Compound; Case; Theory; Remark; E_seg vs. substitutional solute in bulk RuAl (E_seg < 0: segregation favored) [eV]
S_Ru at the Σ5 (210)[001] STGB of CsCl-type RuAl; solute swapped for a Ru atom 2.1 Å from the plane of the boundary, one per 1.19 nm² of boundary area; r2SCAN meta-GGA; not checked against measurements; -0.63